Task: estimate the transition-state theory on r²SCAN+rVV10 result for the reaction O-H* + RuO4 → O-RuO3(OH)* at a full inhibitor layer of methanesulfonic acid (bound by MeSO3H + OH* → CH3SO3* + H2O; 3.4 per nm²) on amorphous SiO2 with 4.1 OH per nm² (1.45 nm² cell, gas at 10 Pa) (remark: not checked against measurements; one patch of a glass that a learned potential made; the slab has a lower form; with estimated vibrations).
Answer: log10 of the pre-exponential factor for the reaction from the adsorbed state in s⁻¹ at 250 °C 11.2 and log10(k/s⁻¹) from the adsorbed state at 250 °C -6.5

Task: estimate the transition-state theory on r²SCAN+rVV10 result for the reaction CoCp(CO)2 → CoCp(CO)2* (between the inhibitors; CoCp(CO)2 = dicarbonyl(cyclopentadienyl)cobalt) at a full inhibitor layer of (dimethylamino)trimethylsilane (bound by SiMe3(NMe2) → SiC5H14N* + ½ H2; 1.9 per nm²) on bare (0001) face of ruthenium (1.57 nm² supercell, gas pressure 10 Pa) (remark: not checked against measurements; from a constrained structure, not a true saddle; the inhibitors move aside, over an unknown barrier; the top may be a constrained point on the way into the layer; with estimated vibrations).
Answer: log10 of the pre-exponential factor for the reaction from the adsorbed state in s⁻¹ at 250 °C 12.0 and log10(k/s⁻¹) from the adsorbed state at 250 °C 5.2

Q: What does transition-state theory on r²SCAN+rVV10 give for the reaction Ti(NMe2)4 → Ti(NMe2)3* + NMe2* (Ti(NMe2)4 = tetrakis(dimethylamido)titanium) on bare (110) face of tungsten (1.13 nm² supercell, gas pressure 10 Pa) (remark: this method missed its lab check on sticking probabilities; with estimated vibrations)?
A: The log10 of the pre-exponential factor for the reaction from the adsorbed state in s⁻¹ at 250 °C is 13.3 and the log10(k/s⁻¹) from the adsorbed state at 250 °C is 7.8.